Computed values

According to r2SCAN+rVV10, trigonal InLiCs<sub>2</sub>Cl<sub>6</sub> (P-3m1, No. 164) has a ρ of 3.59 g/cm³, an E<sub>hull</sub> (compound itself excluded from the hull) of -15 meV per atom and a crystal binding energy relative to isolated atoms of 3.41 eV/atom.
According to r2SCAN, Ti3Cu2As4 (R-3m) has a ρ of 6.36 g/cm³, a crystal binding energy relative to isolated atoms of 4.34 eV/atom and a total DOS at the Fermi energy of 0.455 per eV per atom.
According to r2SCAN, rhombohedral Pt<sub>2</sub>LiSe<sub>3</sub> (R-3m, No. 166) has a ρ of 7.90 g/cm³, an E<sub>hull</sub> (compound itself excluded from the hull) of 53 meV per atom and a crystal binding energy relative to isolated atoms of 4.04 eV/atom.
At the r2SCAN+rVV10 level, tetragonal FeLiAs (P4/nmm, No. 129) shows a ρ of 4.93 g/cm³, an E<sub>hull</sub> (compound itself excluded from the hull) of -56 meV per atom, a crystal binding energy relative to isolated atoms of 3.68 eV/atom and a total DOS at the Fermi energy of 0.09 per eV per atom.
At the r2SCAN+U level, cubic MnRa<sub>2</sub>PoO<sub>6</sub> (Fm-3m, No. 225) shows a ρ of 9.17 g/cm³ and an E<sub>hull</sub> (compound itself excluded from the hull) of 59 meV per atom.
According to r2SCAN, trigonal RuCrBa<sub>2</sub>O<sub>6</sub> (P-3m1, No. 164) has a ρ of 6.14 g/cm³, an E<sub>hull</sub> (compound itself excluded from the hull) of 45 meV per atom and a crystal binding energy relative to isolated atoms of 5.46 eV/atom.
At the r2SCAN level, monoclinic Cu<sub>2</sub>BaS<sub>2</sub> (C2/m, No. 12) shows a ρ of 4.15 g/cm³ and a crystal binding energy relative to isolated atoms of 4.24 eV/atom.
At the r2SCAN+U level, orthorhombic Ti<sub>6</sub>MnTeO<sub>16</sub> (Cmm2, No. 35) shows a ρ of 4.66 g/cm³ and an E<sub>hull</sub> (compound itself excluded from the hull) of 25 meV per atom.
According to r2SCAN, orthorhombic CoCrSi (Pnma, No. 62) has a ρ of 6.43 g/cm³, an E<sub>hull</sub> (compound itself excluded from the hull) of -62 meV per atom and a crystal binding energy relative to isolated atoms of 4.68 eV/atom.
According to r2SCAN, tetragonal Hg<sub>4</sub>MgTbLi (P4/nmm, No. 129) has a ρ of 11.08 g/cm³, an E<sub>hull</sub> (compound itself excluded from the hull) of 37 meV per atom and a total DOS at the Fermi energy of 0.27 per eV per atom.
According to r2SCAN+rVV10, monoclinic Ga<sub>2</sub>CaO<sub>4</sub> (P2<sub>1</sub>/m, No. 11) has a ρ of 4.96 g/cm³, an E<sub>hull</sub> (compound itself excluded from the hull) of 28 meV per atom and a crystal binding energy relative to isolated atoms of 5.31 eV/atom.
At the r2SCAN level, Heusler AlZrCo<sub>2</sub> shows a ρ of 6.98 g/cm³, an E<sub>hull</sub> (compound itself excluded from the hull) of -86 meV per atom, a crystal binding energy relative to isolated atoms of 5.20 eV/atom and a total DOS at the Fermi energy of 0.24 per eV per atom.
According to r2SCAN, MnBe (P63/mmc) has a ρ of 4.93 g/cm³, an E<sub>hull</sub> (compound itself excluded from the hull) of 128 meV per atom, a crystal binding energy relative to isolated atoms of 3.56 eV/atom and a total DOS at the Fermi energy of 0.18 per eV per atom.
At the r2SCAN level, orthorhombic Li<sub>3</sub>MoO<sub>6</sub> (Cmc2<sub>1</sub>, No. 36) shows a ρ of 2.44 g/cm³, an E<sub>hull</sub> (compound itself excluded from the hull) of 82 meV per atom and a crystal binding energy relative to isolated atoms of 4.62 eV/atom.
According to r2SCAN, tetragonal PtHgRb<sub>2</sub>Cl<sub>6</sub> (I4/mmm, No. 139) has a ρ of 4.37 g/cm³ and a crystal binding energy relative to isolated atoms of 2.87 eV/atom.
According to r2SCAN, Sr2Sc2(B2O5)(BO3)2 (P-1) has a ρ of 3.65 g/cm³, an E<sub>hull</sub> (compound itself excluded from the hull) of 0 meV per atom and a crystal binding energy relative to isolated atoms of 6.73 eV/atom.
According to r2SCAN, hexagonal Be<sub>4</sub>Zr<sub>3</sub>Si<sub>2</sub> (P-62m, No. 189) has a ρ of 4.74 g/cm³, a crystal binding energy relative to isolated atoms of 5.23 eV/atom and a total DOS at the Fermi energy of 0.325 per eV per atom.
At the LAK level, LiMgP (P-43m) shows a ρ of 1.89 g/cm³.
At the r2SCAN+rVV10 level, tetragonal In<sub>3</sub>AgAs<sub>2</sub>Te<sub>2</sub> (P-4m2, No. 115) shows a ρ of 5.80 g/cm³, an E<sub>hull</sub> (compound itself excluded from the hull) of 10 meV per atom and a crystal binding energy relative to isolated atoms of 3.11 eV/atom.
At the r2SCAN level, orthorhombic B<sub>4</sub>O<sub>5</sub>F<sub>2</sub> (Pna2<sub>1</sub>, No. 33) shows a ρ of 2.87 g/cm³, an E<sub>hull</sub> (compound itself excluded from the hull) of 36 meV per atom and a crystal binding energy relative to isolated atoms of 6.32 eV/atom.
At the r2SCAN+rVV10 level, trigonal Cs<sub>3</sub>Sb<sub>2</sub>Br<sub>9</sub> (P-3m1, No. 164) shows a ρ of 4.40 g/cm³, an E<sub>hull</sub> (compound itself excluded from the hull) of -34 meV per atom and a crystal binding energy relative to isolated atoms of 2.87 eV/atom.
At the r2SCAN level, orthorhombic AgKO<sub>2</sub> (Cmcm, No. 63) shows a ρ of 3.97 g/cm³, an E<sub>hull</sub> (compound itself excluded from the hull) of 6 meV per atom and a crystal binding energy relative to isolated atoms of 3.13 eV/atom.
At the r2SCAN level, hexagonal Be<sub>2</sub>Co<sub>3</sub>Lu (P6/mmm, No. 191) shows a ρ of 8.45 g/cm³, an E<sub>hull</sub> (compound itself excluded from the hull) of -4 meV per atom, a crystal binding energy relative to isolated atoms of 4.58 eV/atom and a total DOS at the Fermi energy of 0.42 per eV per atom.
At the r2SCAN level, CsCuHfSe3 (Cmcm) shows a ρ of 6.33 g/cm³, an E<sub>hull</sub> (compound itself excluded from the hull) of -19 meV per atom and a crystal binding energy relative to isolated atoms of 4.40 eV/atom.
At the r2SCAN level, rhombohedral Sn<sub>3</sub>Ni<sub>4</sub>Sb<sub>3</sub>As<sub>6</sub> (R3, No. 146) (NM calculation) shows a ρ of 7.03 g/cm³, a crystal binding energy relative to isolated atoms of 3.50 eV/atom and a total DOS at the Fermi energy of 0.36 per eV per atom.
According to r2SCAN, monoclinic BPO<sub>4</sub> (Cc, No. 9) has a ρ of 2.72 g/cm³, an E<sub>hull</sub> (compound itself excluded from the hull) of 11 meV per atom and a crystal binding energy relative to isolated atoms of 5.96 eV/atom. In experiments on BPO4 (tetragonal, I-4), the density is 2.804 g/cm³ (X-ray density, grown by chemical transport).
According to vdW-DF-cx, tetragonal Bi<sub>2</sub>O<sub>2</sub>S (I4/mmm, No. 139) has a ρ of 9.15 g/cm³ and an E<sub>hull</sub> (compound itself excluded from the hull) of -48 meV per atom.
At the PBE level, antifluorite Rb2O (Fm-3m) shows a ρ of 3.83 g/cm³, an E<sub>hull</sub> (compound itself excluded from the hull) of -85 meV per atom and a crystal binding energy relative to isolated atoms of 2.45 eV/atom. In experiments on it, the density is 4 g/cm³ and the cohesive energy is 743 kJ/mol (atomization energy of the solid, per formula unit).
At the r2SCAN level, tetragonal K<sub>3</sub>BP<sub>2</sub> (P4<sub>2</sub>/mnm, No. 136) shows a ρ of 1.66 g/cm³, an E<sub>hull</sub> (compound itself excluded from the hull) of 103 meV per atom and a crystal binding energy relative to isolated atoms of 3.04 eV/atom. Experimentally, K3BP2 (monoclinic) has a density of 1.802 g/cm³ (single crystal, X-ray density).
According to r2SCAN+rVV10, Cs2NaAlBi2 (Ibam) has a ρ of 5.28 g/cm³, an E<sub>hull</sub> (compound itself excluded from the hull) of -58 meV per atom and a crystal binding energy relative to isolated atoms of 2.46 eV/atom.
At the r2SCAN level, tetragonal Ga<sub>2</sub>MoLi (I4/mmm, No. 139) shows a ρ of 7.03 g/cm³ and a crystal binding energy relative to isolated atoms of 3.29 eV/atom.
According to r2SCAN+rVV10, orthorhombic Ac<sub>4</sub>C<sub>2</sub>Br<sub>5</sub> (Immm, No. 71) has a ρ of 6.80 g/cm³, a crystal binding energy relative to isolated atoms of 5.08 eV/atom and a total DOS at the Fermi energy of 0.175 per eV per atom.